At the r2SCAN level, Li6YLuSb4 (C2/m) shows a softest optical mode frequency at q = 0 (negative if unstable) of 62.83 1/cm.